Simulation summary

formula & space group & case & method & remark & result \\
\hline
AlAgMg₂Te₄ & I4̄2m, no. 121 & - & r2SCAN & without LO-TO splitting & highest zone-center phonon 307 cm-1 \\
Ba2AuAl7 & P-4m2 & - & MACE-MPA-0 (machine-learned potential) & without LO-TO splitting & highest zone-center phonon 295 cm-1 \\
ScSbO₄ & Cmmm, no. 65 & - & r2SCAN & without LO-TO splitting & highest zone-center phonon 779 cm-1 \\
GaPt₂Zr₂Sb & I4̄2d, no. 122 & - & LDA & - & computed smallest direct gap 1.037 eV \\
Ga₂Cu₂ZrLu & P6̄m2, no. 187 & - & PET-MAD-S 1.6 (machine-learned potential) & - & lowest optical phonon at the zone centre (negative if imaginary) 99.61 cm⁻¹ \\
TiZr₃S₈ & R3̄m, no. 166 & - & SCAN & doubtful: it includes the strain energy of another functional's geometry & formation energy -1.72 eV/atom \\
wolframite-type ScNbO4 & P2/c & - & SevenNet-l3i5+D3(BJ) (machine-learned potential) & - & formation energy -3.04 eV/atom \\
Ta₂P₃ & P6̄m2, no. 187 & - & PET-MAD-S 1.6 (machine-learned potential) & - & volume 16.8 Å³/atom \\
Sn3SSe2 & C2/m & - & PBEsol & - & volume 25.4 Å³/atom \\
Ga₃SeS & P2/m, no. 10 & - & LDA & - & formation energy -0.40 eV/atom \\
Ti₃N₂ & R3m, no. 160 & - & r2SCAN & - & volume 11.3 Å³/atom \\
NiPtAl2 & P4/mmm & +0.8% uniaxial strain along [001] & HSE06 & - & computed band gap 0.00 eV \\